Calculated properties

Crystal	Space group	System	Method	Remark	Result
amorphous InGaZnO_x (In/Ga/Zn molar ratio 3/1/2)	-	In atom (bonded to 6 O; 2.72 Å from the defect) at two interstitial H from a split H2 (charge 0; as one H on metal and a hydroxyl; the metals nearest to either H are Zn at 1.6 Å, Zn at 1.9 Å, Ga at 2.3 Å, Zn at 2.5 Å and In at 2.7 Å)	r²SCAN	not checked against measurements; a learned potential made the glass; includes a lasting rearrangement of the glass; with the core hole its sign may differ	initial-state In 1s binding-energy shift (relative to its element's mean in the defect-free film) -0.08 eV; initial-state In 1s binding-energy shift (relative to the same atom without the defect) 0.39 eV
otherwise hydrogen-covered silicon (110) face	-	band of the Si-H stretch of SiH bonded to three Si (4 modes per cell) at the reacting site after the step SnCl4(g) → SnCl3* + Cl* (at two bonded surface atoms (bare Si and bare Si)), 1.3 nm² cell	rev-vdW-DF2	the product may have lower forms	harmonic wavenumber (intensity-weighted mean) 2108 cm-1
α-quartz SiO₂(0001), geminal silanol coverage 9.7 nm⁻², after Cl replacement of 9.7 nm⁻² OH	-	removal of one surface atom as SiCl4(g), 1.44 nm² cell	rev-vdW-DF2//r2SCAN+rVV10	not checked against measurements; a rebuilt layer, which a real surface needn't reach; an upper bound	removal energy (at the easiest site found, with any ligands taken from the surface) 1.22 eV
clean Ge(100)-p(2×2) with buckled dimers	-	band of the C-H stretch of CH3 bonded to N (the lower in wavenumber of 2 such; one mode per cell) at the reacting site after the step Hf(NEtMe)4 → Hf(NEtMe)3* + NEtMe*, 1.3 nm² cell	rev-vdW-DF2	not checked against measurements; the product may have lower forms	infrared intensity (per cell, field normal to the surface) 1.0 km/mol
A-La₂O₃	-	Hf substituting for La paired with N substituting for O, charge +1, spin 1/2, on the O site with 6 La at a mean 2.73 Å, about C1 symmetry, nucleus: La with 6 O at 2.35 to 2.75 Å and 1 N at 2.82 Å, 2.82 Å from the atom with the most spin	r2SCAN on HSE06 geometries	this charge is never the stable one; the isotropic part lacks core polarization	isotropic ¹³⁹La hyperfine coupling a 22.6 MHz; axial ¹³⁹La hyperfine coupling b (A∥ = a + 2b) 14.7 MHz
Si₀.₅Ge₀.₅(100)-2×1 with 1 ML of H (one on every dimer atom)	-	surface Si atom (bonded to Si and 2 Ge, and to Ti of the adsorbate; 0.1 Å above the adsorbate-free surface's top heavy atom) beside the adsorbed product of the step Si-H* + Ti(NMe2)4 → Si-Ti(NMe2)3* + HNMe2, coverage 0.82 per nm²	r2SCAN ΔSCF on r2SCAN+rVV10 geometries	its lab check passed, but had no case like this; one random arrangement of the alloy; the product may have lower forms	core-level Si 2p3/2 binding energy (from the vacuum level of the adsorbate-free surface, calibrated to one measured line) 103.54 eV; core-level Si 2p3/2 binding-energy shift (relative to the substrate's own line) -0.41 eV; initial-state part of the Si 2p3/2 shift (relative to the substrate's own line) -0.42 eV; final-state (screening) part of the Si 2p3/2 shift (relative to the substrate's own line) 0.01 eV
substitutional silicon (Si_Ga) near the interface in an amorphous Al₂O₃-on-InGaZnO₄ stack, both layers amorphous	-	0.3 Å into the amorphous InGaZnO4 from interface 2, at a site bonded to 5 O	HISS	one site in one model; a metastable level in HSE06; not converged with the cell's size; the same calculation in HSE06 missed its lab check	transition level above valence band of amorphous InGaZnO4 (+2/+1) 1.25 eV
NH₃ on Ir(111) with 6.8 preadsorbed CN per nm²	-	1.03 nm² cell	RPBE//rev-vdW-DF2	the same calculation in rev-vdW-DF2 missed its lab check on clean surfaces; the search may have missed a lower arrangement of the layer	adsorption energy (negative if bound) -1.48 eV; change in adsorption energy from the clean surface (positive if weaker) -0.74 eV
hexagonal WC	P-6m2	vacancy-assisted Ti migration, on W's site, paired with a vacancy of W, rich limits set by the pure elements or spontaneous vacancies, ignoring other compounds	PBEsol on r2SCAN geometries	the same calculation in r2SCAN missed its lab check; may not be converged with the cell's size; diffusion in real samples may be far faster	activation energy of diffusion with equilibrium vacancies (W-rich) 10.25 eV; activation energy of diffusion with equilibrium vacancies (C-rich) 9.76 eV
cubic Ni₃Si	Pm-3m	Coᵢ diffusion	PBEsol on r2SCAN geometries	-	magnetic moment of Co (in the lowest state) 0.3 μB
cubic AlAs	-	C substituting for As paired with Te substituting for As, charge 0, atom: C with 4 Al at 1.99 to 2.02 Å, part of the defect	r2SCAN ΔSCF	such values missed their lab check; one k-point can split like atoms by about 0.3 eV	core-level C 1s binding-energy shift (relative to C on As's site at charge -1) 0.36 eV; initial-state part of the C 1s shift (relative to C on As's site at charge -1) 0.36 eV; final-state (screening) part of the C 1s shift (relative to C on As's site at charge -1) 0.00 eV
hydroxylated (0001) surface of α-Al₂O₃ at a bridging OH coverage of 15.3 nm⁻²	-	band of the C-O stretch of CO bonded to Ru (the lower in wavenumber of 2 such; one mode per cell) at the reacting site after the step Ru(chd)(CO)3 → Ru(chd)(CO)2* + CO (chd = 1,3-cyclohexadiene), 1.4 nm² cell	PBEsol	the product may have lower forms	mean length of the stretching bonds 1.167 Å
wurtzite AlN	-	Zr substituting for Al paired with the H interstitial, charge +1, spin 1/2, about Cs symmetry, nucleus: N with 4 Al at 1.89 to 1.90 Å, 2.29 Å from the atom with the most spin	r2SCAN on HSE06 geometries	this charge is never the stable one; in a test radical the isotropic part was over 25% off the all-electron value	isotropic ¹⁴N hyperfine coupling a 10.1 MHz; axial ¹⁴N hyperfine coupling b (A∥ = a + 2b) 3.86 MHz
O interstitial near the amorphous HfO₂/amorphous In₂O₃ interface	-	3.4 Å into the amorphous HfO2 from interface 2, bonded to 3 Hf + 1 O at charge 0, bonded to 3 Hf at charge -2	TASK	one site in one model; shallow levels aren't counted; its depth differs with its charge	stable charge with the Fermi level at the VBM of amorphous In2O3 0.00 e; stable charge with the Fermi level at the CBM of amorphous In2O3 -2 e
a Si dangling bond (backed by three C) with added NH2 near the interface of SiO2 on the polar faces of 4H-SiC (model 3)	-	0.7 Å into the 4H-SiC from interface 1, the Si face, (0001), of 4H-SiC against SiO2	HSE06	one site in one model; the site was built around H, so may be tight; a lower structure may be missing; its depth differs with its charge; not checked against measurements	binding energy (positive if bound) relative to a free NH2 radical (charge 0 before and after) 4.42 eV; binding energy (positive if bound) relative to a free NH2 radical (Fermi level at the VBM of 4H-SiC) 2.88 eV; binding energy (positive if bound) relative to a free NH2 radical (Fermi level at mid-gap of 4H-SiC) 4.42 eV; binding energy (positive if bound) relative to a free NH2 radical (Fermi level at the CBM of 4H-SiC) 4.12 eV
hydroxylated monoclinic HfO2(-111), with 2.3 terminal OH and 2.3 bridging OH per nm²	-	C atom (in C11H19O2; bonded to 4 C; one of 2 alike) of reacted 2,2,6,6-tetramethyl-3,5-heptanedione (enol) (split into C11H19O2 (on Hf) and H (on O)), coverage 0.57 per nm²	HSE06 ΔSCF on r2SCAN+rVV10 geometries	not checked against measurements; other products may be lower	core-level C 1s binding-energy shift (relative to C bonded to 4 C in gaseous Hthd, a mean over 2 such atoms) -0.29 eV
hexagonal Re	P6₃/mmc	unsupported (10-10) film with a thickness of 3.11 nm, made, 26 atomic layers, both faces Re-terminated and cut 0.80 Å above the next layer, 300 K, current along [1-210]	r²SCAN	not checked against measurements	ballistic conductance per width 38.3 G₀/nm; ballistic conductance per cross-sectional area 0.955 ×10¹⁵ S/m²; ratio to the bulk's ballistic conductance per area 0.859; ratio to the bulk's conductivity (at the same constant relaxation time) 0.702
amorphous In-Ga-O with In:Ga = 1:2	-	O atom (bonded to 1 In and 2 Ga; 3.60 Å from the defect) at an O vacancy (charge 0; the missing O was bonded to 2 In and 2 Ga; nearest metals In at 1.8 Å, Ga at 2.1 Å, Ga at 2.1 Å, In at 2.6 Å and Ga at 3.3 Å)	r²SCAN	not checked against measurements; a learned potential made the glass; with the core hole its sign may differ	initial-state O 1s binding-energy shift (relative to its element's mean in the defect-free film) -0.26 eV; initial-state O 1s binding-energy shift (relative to the same atom without the defect) -0.28 eV
gaseous Au(PH3)	-	name: (phosphine)gold	binary-encounter-Bethe (BEB) theory on G0W0 levels//ωB97X-D3(BJ)	not checked against measurements	peak total electron-impact ionization cross section 12.6 Å²; electron energy at the peak of the ionization cross section 64 eV
bare W(100) surface	-	one impact of a neutral 15 eV He atom, incident along the normal, on a line that passes 1.86 Å from W at the top and 1.91 Å from W at the top, slab at 0 K, depths below the host's highest atom, negative above it	r2SCAN molecular dynamics	one trajectory, not a mean	distance from the projectile to its nearest atom (at 0.5 fs) 3.51 Å; distance from the projectile to its nearest atom (at 2.9 fs) 2.98 Å; distance from the projectile to its nearest atom (at 5.4 fs) 2.51 Å; distance from the projectile to its nearest atom (at 7.8 fs) 2.13 Å; distance from the projectile to its nearest atom (at 10.4 fs) 1.90 Å; distance from the projectile to its nearest atom (at 13.2 fs) 1.57 Å
CH₃C on η2-CuAl(001) with mixed Al/Cu termination (cell axes ordered b < c < a)	-	-	rev-vdW-DF2	-	shortest bond from adsorbate C to surface Al 1.95 Å; shortest bond from adsorbate C to surface Cu 2.20 Å; C-C bond length within the adsorbate 1.53 Å; C-H bond length within the adsorbate 1.10 Å
reaction Sc(acac)3* → Sc(CH3C(O)CHC(CH2)O)(acac)2* + H* on Sc/Si-terminated ScSi(010) (axes c < a < b)	-	acac: acetylacetonate	r2SCAN+rVV10//rev-vdW-DF2	this method puts whole depositions too far uphill	reaction energy (each species adsorbed separately) -0.44 eV
amorphous InGa₃Zn₂O₈ with an amorphous HfO₂ overlayer	-	O atom (bonded to 3 Hf at 2.08 to 2.21 Å; 2.4 Å from the defect's centre; 1.6 Å into the amorphous HfO2 from the interface) at an O vacancy (charge 0; 1.1 Å into the amorphous HfO2 from the interface) in a stack	r2SCAN ΔSCF on HSE06 geometries	atoms' shifts narrowly missed their lab check; one small model of the interface	core-level O 1s binding-energy shift (relative to the same atom without the defect) 0.10 eV
cubic Y₂O₃	-	vacancy on the Y sublattice paired with the H interstitial, charge -1, spin 1/2, on the Y site with 6 O at a mean 2.28 Å, about C1 symmetry, nucleus: Y with 6 O at 2.12 to 2.39 Å, 2.39 Å from the atom with the most spin	PBEsol on HSE06 geometries	this charge is never the stable one	net spin on the atom (in its Voronoi cell) -0.007 electrons
clean GaSb(110) surface	-	etch step Cl2(g) → Cl (on 1 Ga) + Cl (on 1 Sb) (Cl2 breaking its Cl-Cl bond), 1.58 nm² cell	r2SCAN+rVV10	not checked against measurements; no saddle was found	activation barrier (from the start of the path) 0.00 eV
amorphous InGaZnO_x (In/Ga/Zn molar ratio 3/1/1)	-	O atom (bonded to 2 In and 1 Ga at 1.86 to 2.18 Å) (the lower in coupling of 2 such), defect-free, quenched sample 5	LAK on r2SCAN geometries	such values missed their lab check; a learned potential made the glass	quadrupole coupling C_Q of ¹⁷O 4.57 MHz
OH on Mo(321) with 1.2 preadsorbed C₆H₆ per nm²	-	1.67 nm² cell	rev-vdW-DF2	-	shortest bond from adsorbate O to surface Mo 2.08 Å; O-H bond length within the adsorbate 0.98 Å
the first intermediate in the aqueous cleavage of the Si-O bond of SiF3-OSn(OH)3 (a cluster model of a silicate of Sn) by HF	-	3 further explicit waters, etchant at 1 mol/L, associative path; at this point: adduct	B3LYP-D4/C-PCM	-	Si-O distance (bond to the leaving group) 1.624 Å
GaN(0001) with three F for every four top Ga atoms	-	reaction Ga* + F* + HBr(g) → GaBr* + HF(g) at a top Ga atom (originally bonded to 3 N and 3 F), 1.40 nm² cell	r2SCAN+rVV10	not checked against measurements; the polar slab has an unscreened field	reaction energy of the ligand's uptake -0.69 eV
a-InGaZnO₄ (cooling rate 3 K/ps)	-	Ga atom (neighbours O at 1.77, 1.78 and 1.78 Å; nearest metal Ga at 3.05 Å; 2.4 Å from the defect) at an O vacancy (charge +2; the missing O was bonded to 1 In, 1 Ga and 1 Zn; nearest metals In at 2.1 Å, Ga at 2.4 Å, Zn at 2.7 Å, Ga at 3.6 Å and Ga at 3.7 Å)	r²SCAN	such values missed their lab check; a learned potential made the glass; includes a lasting rearrangement of the glass	quadrupole coupling C_Q of ⁷¹Ga 60.4 MHz; field-gradient asymmetry η 0.14
amorphous In-Ga oxide (In:Ga = 2:1)	-	O atom (bonded to 4 In; 3.28 Å from the defect) at an O vacancy (charge +2; the missing O was bonded to 2 In and 1 Ga; nearest metals Ga at 2.0 Å, In at 2.2 Å, In at 2.6 Å, In at 3.0 Å and Ga at 3.4 Å)	LAK on r2SCAN geometries	such values missed their lab check; a learned potential made the glass	quadrupole coupling C_Q of ¹⁷O 2.04 MHz
clean rutile SnO₂(110) slab	-	ordered monolayer of the carboxylic acid C9H18O2 (R-COOH → RCOO* + H*, R = octyl, H* on a surface anion), 4.66 molecules per nm², 2 per cell	rev-vdW-DF2	this kind of calculation missed its lab check; sensitive to the slab's thickness; not every molecule is bonded to the surface; protons moved, so the layer isn't quite the equation's product	monolayer thickness (from the uncoated surface's top atom to the molecules', not counting H) 10.0 Å